Simulation summary

## CuAu-I AlAs2Ga, Au_Ga defect, ordered alloy
DD-RSH-CAM results
zero-phonon line for electron capture in charge state -1: 1.02 eV
lattice relaxation energy for electron capture by the -1 charge state: 0.13 eV
mean phonon energy ħω for electron capture at q = -1: 32 meV
lower limit of the Huang-Rhys parameter for electron capture at q = -1: 4.2
configuration-coordinate crossing-point barrier for electron capture by the -1 charge state: 1.45 eV
photoluminescence peak energy for radiative recombination of a conduction-band electron with the defect in charge state -1: 0.88 eV

## Ga-adatom-stabilized clean GaN(000-1)-(2×2) surface, reaction Al(CH3)3(g) → Al(CH3)2* + CH3* (dissociative adsorption; Al(CH3)2 goes to the N rest atom and CH3 to the Ga adatom) at an adatom and the nearest rest atom (bare Ga and bare N), A = 1.05 nm² per surface cell
HSE06-D3(BJ)//r2SCAN+rVV10 results
remark: not checked against measurements
pre-reaction adsorption energy, negative when bound: -3.17 eV
ΔE_rxn from the separated reactants to the product: -4.20 eV

## an isolated pair of neutral Mo and I atoms, lowest electronic state found, relative to the separate atoms
scalar-relativistic ωB97M-V results
remark: not checked against measurements
E_int at R = 1.4 Å: 55.52 eV
E_int at R = 1.5 Å: 36.68 eV
E_int at R = 1.6 Å: 23.82 eV
E_int at R = 1.8 Å: 9.180 eV
E_int at R = 2 Å: 2.134 eV
E_int at R = 2.2 Å: -1.125 eV

## Mg-substituted polar orthorhombic HfO2 with Mg on 3.12% of cation sites and 1.56% of the O sites vacant to compensate it, (111) epitaxial film, +1% biaxial strain, alloy modeled by one Hf31MgO63 SQS
r2SCAN+rVV10 results
mean Born charge of magnesium: 2.26 e
mean Born charge of hafnium: 5.16 e
mean Born charge of oxygen: -2.58 e

## a-In–Ga–Zn–O with cation ratio In:Ga:Zn = 2:2:1, O atom (bonded to 1 In, 2 Ga and 1 Zn at 1.87 to 2.39 Å), defect-free, melt-quenched sample 6
r2SCAN results
remark: such values missed their lab check; a learned potential made the glass
¹⁷O quadrupolar coupling constant C_Q: 3.76 MHz
ηQ: 0.29

## the reactant complex of the gas-phase oxidative addition IrCp(CO) + SiH2Cl2 → Ir(SiH2Cl)CpCl(CO), triplet
ωB97M-V//ωB97X-D3(BJ) results
remark: not checked against measurements; strong spin-orbit coupling is left out
enthalpy at 298 K with respect to the infinitely separated reactants: -13.2 kJ/mol

## Ba-substituted polar orthorhombic ZrO2 with Ba on 6.25% of cation sites and 3.12% of the O sites vacant to compensate it, fully relaxed Zr30Ba2O62 supercell, one special quasi-random structure
PBEsol results
remark: not checked against measurements
a-axis length: 5.299 angstrom
lattice constant b: 5.049 angstrom
c: 5.132 angstrom

## bcc Mo, no grain boundaries, completely diffuse surface scattering, orientation average
r2SCAN with spin–orbit coupling + a Boltzmann size-effect model results
remark: not checked against measurements
ρ(295 K) of a square wire, w = h = 5 nm: 17.9 μΩ-cm
ρ(295 K) of a square wire, w = h = 10 nm: 11.7 μΩ-cm
ρ(295 K) of a square wire, w = h = 20 nm: 8.46 μΩ-cm
ρ(295 K) of a square wire, w = h = 50 nm: 6.53 μΩ-cm